Q: What does LDA give for cadmium-doped ZnS, hexagonal BN-like polymorph with planarity enforced, 41.7% cation-site doping (stress-free, one quasi-random Zn28Cd20S48 cell) (remark: not checked against measurements)?
A: The total energy relative to the wurtzite structure is 287.9 meV per formula unit.

Task: estimate the LDA result for layered hexagonal (held flat) ZnO with Li on 8.33% of the cation sites and Sc on 8.33% of the cation sites (stress-free, one quasi-random Zn40Li4Sc4O48 cell) (remark: not checked against measurements).
Answer: total energy relative to the wurtzite structure 57.7 meV per formula unit

Q: What does LDA give for zb-AlN:Sr,Sn with Sr on 25% and Sn on 25% of cation sites (stress-free, one quasi-random Al24Sr12Sn12N48 cell) (remark: not checked against measurements)?
A: The total energy relative to the wurtzite structure is 86.4 meV per formula unit.

Q: What does LDA give for NaCl-type AlN with 4.17% Sr and 4.17% Ge substitution on the cation sublattice (stress-free, one quasi-random Al44Sr2Ge2N48 cell) (remark: the same calculation in r2SCAN+rVV10 missed its lab check)?
A: The total energy relative to the wurtzite structure is 310.2 meV per formula unit.

Task: estimate the r2SCAN result for rock-salt AlN with 12.5% of the cations replaced by Ca and 4.17% of the N atoms removed for charge neutrality (stress-free, one quasi-random Al42Ca6N46 cell) (remark: the same calculation in r2SCAN+rVV10 missed its lab check).
Answer: total energy relative to the wurtzite structure 332.9 meV per formula unit

Q: What does HSE06 on r²SCAN+rVV10 geometries give for rock salt Zn0.67Mg0.33O with Se on 2.08% of the anion sites (stress-free, one quasi-random Zn32Mg16O47Se cell) (remark: the same calculation in r2SCAN+rVV10 missed its lab check)?
A: The total energy relative to the wurtzite structure is 152.2 meV per formula unit.

Q: What does r²SCAN+rVV10 give for zinc blende ZnS with Mg on 4.17% of the cation sites (stress-free, one quasi-random Zn46Mg2S48 cell) (remark: not checked against measurements)?
A: The total energy relative to the wurtzite structure is -5.0 meV per formula unit.

Q: What does r²SCAN+rVV10 give for planar-constrained hexagonal h-GaN with 12.5% of the cations replaced by Mg and 12.5% by Ge (stress-free, one quasi-random Ga36Mg6Ge6N48 cell) (remark: not checked against measurements)?
A: The total energy relative to the wurtzite structure is 414.4 meV per formula unit.

Q: What does LDA give for zb-GaN:Sr,Ge with Sr on 12.5% and Ge on 12.5% of cation sites (stress-free, one quasi-random Ga36Sr6Ge6N48 cell) (remark: not checked against measurements)?
A: The total energy relative to the wurtzite structure is 3.3 meV per formula unit.

Task: estimate the HSE06 on r²SCAN+rVV10 geometries result for NaCl-type AlN with 12.5% Mg and 12.5% Zr substitution on the cation sublattice (stress-free, one quasi-random Al36Mg6Zr6N48 cell) (remark: the same calculation in r2SCAN+rVV10 missed its lab check).
Answer: total energy relative to the wurtzite structure 230.5 meV per formula unit

Task: estimate the PBEsol result for magnesium-doped BeO, hexagonal BN-like polymorph with planarity enforced, 4.17% cation-site doping (stress-free, one quasi-random Be46Mg2O48 cell) (remark: not checked against measurements).
Answer: total energy relative to the wurtzite structure 288.8 meV per formula unit

Task: estimate the PBEsol result for cubic zinc-blende Zn0.67Mg0.33O with 8.33% of the cations substituted by Ca (stress-free, one quasi-random Zn28Mg16Ca4O48 cell) (remark: not checked against measurements).
Answer: total energy relative to the wurtzite structure 27.5 meV per formula unit